Simulation summary

At the BEEF-vdW level, Ti4CoPt3Si4 (Pm) shows an electronic density of states near the Fermi level (within about 0.4 eV) of 0.600 states/eV per atom.